crystal; space group; method; bulk modulus [GPa]
Zr6FeAl2H10; P-62c; r²SCAN; 128
NiGa2CrO6; C2/c; r²SCAN+U; 180
CuAg2In4; C2/m; r²SCAN; 67
SrSb; P63/mmc; r²SCAN+rVV10; 38
CaTaNbIr2; I-4m2; r²SCAN; 160
La8Co3Pt; P1; r²SCAN; 34
Mg5Pt; P-62m; r²SCAN; 64
CaAl2(CO3)2(OH)4·4H2O; P-1; r²SCAN+rVV10; 56
La2NiPt3Si4; P-4m2; r²SCAN; 147
Sc6Au5In; Immm; r²SCAN; 108
Sr2Sn2N; P2_1/m; r²SCAN+rVV10; 45
KPrPdO3; C2/m; r²SCAN; 81
ScP2O7; P2_1; r²SCAN; 56
HfTa2Ir9; P4/mmm; r²SCAN; 332
Zr2Mn2Ge2C; I4/mmm; r²SCAN; 117
BaPdV2O8; P-3; r²SCAN; 44